DFT results

Formula, Space group, Theory, Result
monoclinic Y6P2Sb3As, "Cm, #8", r²SCAN, mean distance from Sb to its 6 nearest neighbours 3.061 Å; mean distance from As to its 6 nearest neighbours 2.951 Å
orthorhombic Sr4Pd8BiSb3, "Fmm2, #42", r²SCAN, mean distance from Sb to its 6 nearest neighbours 2.723 Å